First-principles data

formula	symmetry	method	result
NaVF3	R3c, No. 161	DFT-r2SCAN	mass per unit volume 3.48 g/cm³; energy relative to the most stable decomposition products 12 meV per atom; cohesive energy of the solid 4.70 eV/atom
ZnZrTe	P-3m1	r²SCAN+rVV10	total magnetic moment per atom 0.00 Bohr magnetons per atom
Co5Pt	P-62m, No. 189	DFT-r2SCAN	volume 11.6 Å³ per atom
SrLa2ON2	Immm, No. 71	DFT-HSE06	volume 18.2 Å³ per atom